DFT results

Si0.5Ge0.5(100)-(2×1), with one H on each dimer atom, reaction Si-H* + SiH2(NEt2)2 → Si-SiH2(NEt2)* + HNEt2 (ligand exchange on a hydrogen-ended surface), 1.22 nm² cell by rev-vdW-DF2//r2SCAN+rVV10 (remark: not checked against measurements; a higher saddle may lie on the way; a lower path may exist; one random arrangement of the alloy; the by-product is still bonded; the saddle covers only part of the step) => barrier for the back reaction of the adsorbed products 0.36 eV
wurtzite AlN (P63mc), S on N's site next to a vacancy of Al, charge 0, spin 1, about Cs symmetry, nucleus: Al with 4 N at 1.87 to 1.89 Å, 1.88 Å from the atom with the most spin, mean of 2 alike by DD-PBE0 on HSE06 geometries => quadrupole coupling constant CQ(²⁷Al) 3.28 MHz, integrated spin magnetization in the atom's Voronoi volume 0.002 electrons
bare W(110), O atom (bonded to C, and to 2 W of the surface) of intact adsorbed RuCpEt(CO)2, coverage 0.88 per nm² by r2SCAN on r2SCAN+rVV10 geometries => ground-state Bader charge of O -1.16 e, Bader charge of O with the core hole (hole charge included) -0.77 e, gain in QTAIM electron population of the adsorbate due to the core hole (exaggerates the charge transfer) 0.80
vacant O site in amorphous In–Ti oxide (In:Ti = 5:1), electron chemical potential at the CBM, ½O₂ as the reservoir by DD-PBE0 (remark: a learned potential made the glass; not checked against measurements; single trapped electrons weren't searched, and may be lower in hybrids; some of its traps are shallow in r2SCAN, and may ionise in a larger cell) => root-mean-square deviation of the formation energy from its site average, charge 0 0.63 eV
Co(acac)3 adsorbed on Si-terminated CoSi2(111) precovered with 4.0 CH3 per nm², 1.49 nm² cell, acac: acetylacetonate by rev-vdW-DF2 => q_ads (Bader) -0.05 e, ΔΦ_ads -0.15 eV, highest adsorbate normal-mode frequency (harmonic approximation) 3114 cm-1
solid Gd(hmds)(C10H9)2 (C10H9 has SMILES Cc1cc2cccc[c-]2c1), molecular crystal, space group P21/c, Z = 4 in the primitive cell by rev-vdW-DF2 => calculated density 1.526 g/cc, lattice parameter along the unique axis 15.322 angstrom
H₃PO₄-assisted water attack on Si(SiH₃)₃–Br (molecular model of halogen-etched silicon) with Si–Br bond rupture in aqueous solution, 1 M etchant, 3 more waters treated explicitly, associative channel by PBE0-D3(BJ)/SMD//B3LYP-D4 (remark: this method missed its lab check; another of the molecules may react from a side branch more easily; rough, as its top isn't a saddle) => effective activation Gibbs energy at 25 °C (maximum rise above the lowest preceding minimum, reactants included) 36.4 kJ/mol, common logarithm of the transition-state theory (TST) rate per bond per second in 1 molar etchant at 25 °C 6.4
diffusion of the Ti self-interstitial along the Σ3 (111)[1-10] symmetric tilt grain boundary in rock-salt TiN by RPBE (remark: not checked against measurements) => Em along [1-10] 1.10 eV, Em along [11-2] 1.10 eV, lowest activation energy for migration along the boundary minus that in the bulk 0.94 eV, migration barrier in the easiest direction minus the bulk's, plus the segregation energy -0.53 eV